DFT results

GGA-PBE run on beta-gold monoselenide (010) surface, 7.5 Å slab (remark: doubtful: it includes the strain energy of another functional's geometry) finished: surface energy per unit area = 0.89 J/m^2
TPSS run on GeBiSbTe4 (space group R3m), atomically thin sheet, 2-layer slab (remark: doubtful) finished: electron affinity χ = 4.11 eV